Q: What does PET-OMat-S (machine-learned potential) give for AuInTe4 (space group C2/m) (-1.5% biaxial strain in the (001) plane)?
A: The lowest zone-centre optic mode frequency (negative when imaginary) is 35.10 cm⁻¹.

Q: What does PET-OMAD-S (machine-learned potential) give for Sc4S2TeSeH4 (space group C2/m, monoclinic) (remark: without LO-TO splitting)?
A: The ω_max(Γ) is 1194 cm⁻¹.

Task: estimate the r2SCAN meta-GGA result for ZrAuIn (space group F-43m, cubic).
Answer: ΔEf -0.62 eV atom⁻¹

Q: What does DFT (PBEsol) give for Rb2AgCuTe2 (space group P-6m2, hexagonal)?
A: The θD from elastic constants is 188.1 K.

Task: estimate the DFT (PBEsol) result for In2GaNSb2 (space group P3m1, trigonal) (remark: doubtful).
Answer: intrinsic resistivity at 300 K 113.6 μΩ-cm

Task: estimate the HSE06+D3(BJ) result for TeSe2 (space group C2/m, monoclinic) (-1.5% (100) biaxial strain).
Answer: cell volume per atom 29.2 Å3/atom

Task: estimate the r2SCAN meta-GGA result for Mo2GaC MAX phase (space group P63/mmc) (+2% biaxial strain in the (0001) plane).
Answer: cell volume per atom 13.5 Å3/atom

Q: What does r2SCAN meta-GGA give for MgLaNi2P2 (space group P-3m1)?
A: The lowest zone-centre optic mode frequency (negative when imaginary) is 109.6 cm⁻¹.